{"formula": "Mg5In", "sg": "P-62m, #189", "xc": "DFT (PBEsol)", "remark": "doubtful", "mean density of states in a window of roughly ±0.4 eV centred on E_F [states/eV per atom]": 0.382}
{"formula": "InBiBr6", "case": "sheet", "xc": "HSEsol", "remark": "doubtful: it includes the strain energy of another functional's geometry", "E_mix (reference: BiBr3 and InBr3 sheets of the same type) [meV/atom]": 2.151}
{"formula": "ReMoS2Se2", "sg": "C2/m", "case": "Sb substituting for Se (next to 1 Mo and 2 Re), 12.5% Sb", "xc": "PBE+D3(BJ)", "a-axis length [Å]": 25.68, "unit cell dimension b [Å]": 3.179, "unit-cell edge length c [Å]": 5.527, "average distance from the impurity site to the 3 nearest atoms [Å]": 2.765, "volume change per atom [%]": 1.221}
{"formula": "ScTaInC", "sg": "P63mc, #186", "case": "neutral Sc vacancy defect (VSc), under +0.8% of biaxial strain in the (0001) plane, 32-atom cell, from the pure elements", "xc": "PET-MAD-S 1.6 (machine-learned potential)", "defect formation energy [eV]": 4.1}
{"formula": "BeHg2Zn (001) surface", "sg": "P21, #4", "case": "6.3 Å film", "xc": "DFT (PBEsol)", "specific surface energy [J/m2]": 0.5}
{"formula": "Ru2RhCo2 (11-20) surface", "sg": "R3m, #160", "case": "6.5 Å film", "xc": "DFT (PBEsol)", "work function φ [eV]": 4.6}
{"formula": "AlNbO4", "sg": "Pnc2", "case": "(010) surface, 6.9 Å film", "xc": "HSEsol", "computed E_g [eV]": 4.3}
{"formula": "CdHgSTe", "sg": "P3m1", "xc": "Stillinger-Weber (force field)", "lowest optical phonon frequency at Γ (imaginary shown as negative) [1/cm]": 55.76}